Calculated properties

* theta-TaN, +3% biaxial strain in (0001), no Poisson relaxation: DFT-PBE density of states within about 0.2 eV of the Fermi level 0.039 states/eV per atom, energy relative to the unstrained cell 47.25 meV/atom, mean in-plane stress, positive in tension 21.64 GPa
* yttrium scandium indium nitride YScInN3 (P3m1), uniaxial strain ε = -2% along [0001]: DFT (LDA) hole mass (harmonic mean over directions) 0.562 m_e
* EuSe (Fm-3m), on the lattice of EuS: DFT-r2SCAN (remark: doubtful) density of states within about 0.2 eV of the Fermi level 0.576 states/eV per atom, spin polarisation near the Fermi level 79.14 %
* calcium vanadium aluminum oxide CaV2Al2O7 (C2/c): PBE+U energy of formation -3.04 eV/atom